First-principles data

AFQMC on cohesion (against r2SCAN+rVV10) run on In₂AlAsS₃ (space group Cm) finished: auxiliary-field quantum Monte Carlo correction to the cohesive energy = -0.06 eV/atom
AFQMC on cohesion (against r2SCAN) run on Li6O(AsO4)Br (space group F-43m) finished: auxiliary-field quantum Monte Carlo correction to the cohesive energy = 0.09 eV/atom
AFQMC on cohesion (against r2SCAN) run on beta-PtO₂ finished: auxiliary-field quantum Monte Carlo correction to the cohesive energy = -0.02 eV/atom
AFQMC on cohesion (against r2SCAN) run on BaTe₂ (space group I4/mcm) finished: auxiliary-field quantum Monte Carlo correction to the cohesive energy = 0.00 eV/atom
AFQMC on cohesion (against r2SCAN) run on body-centered tetragonal Li₃BN₂ finished: auxiliary-field quantum Monte Carlo correction to the cohesive energy = 0.03 eV/atom
AFQMC on cohesion (against r2SCAN) run on chalcopyrite CaGeN₂ finished: auxiliary-field quantum Monte Carlo correction to the cohesive energy = -0.02 eV/atom
AFQMC on cohesion (against r2SCAN+rVV10) run on BaSn₃S₄ (space group R-3m) finished: auxiliary-field quantum Monte Carlo correction to the cohesive energy = -0.02 eV/atom
AFQMC on cohesion (against r2SCAN) run on Na₂Pb₂Ge₂O₇ (space group P-3) finished: auxiliary-field quantum Monte Carlo correction to the cohesive energy = 0.09 eV/atom
AFQMC on cohesion (against r2SCAN) run on Ga₂GeSe (space group I-42d) finished: auxiliary-field quantum Monte Carlo correction to the cohesive energy = 0.11 eV/atom
AFQMC on cohesion (against r2SCAN+rVV10) run on AgAlSeS (space group Pmm2) finished: auxiliary-field quantum Monte Carlo correction to the cohesive energy = -0.11 eV/atom
AFQMC on cohesion (against r2SCAN) run on Cu2InBS4 (space group I-42m) finished: auxiliary-field quantum Monte Carlo correction to the cohesive energy = 0.01 eV/atom
AFQMC on cohesion (against r2SCAN) run on InAl₂N₃ (space group Cmc2₁) finished: auxiliary-field quantum Monte Carlo correction to the cohesive energy = 0.08 eV/atom
AFQMC on cohesion (against r2SCAN) run on thortveitite-type Sc₂Ge₂O₇ (space group C2/m) finished: auxiliary-field quantum Monte Carlo correction to the cohesive energy = 0.01 eV/atom
AFQMC on cohesion (against r2SCAN) run on MgO (space group Fm-3m) finished: auxiliary-field quantum Monte Carlo correction to the cohesive energy = -0.07 eV/atom
AFQMC on cohesion (against r2SCAN+rVV10) run on Ruddlesden–Popper Sr3Ti2O7 (space group I4/mmm) finished: auxiliary-field quantum Monte Carlo correction to the cohesive energy = -0.34 eV/atom
AFQMC on cohesion (against r2SCAN) run on wurtzite MgTe (space group P63mc) finished: auxiliary-field quantum Monte Carlo correction to the cohesive energy = 0.00 eV/atom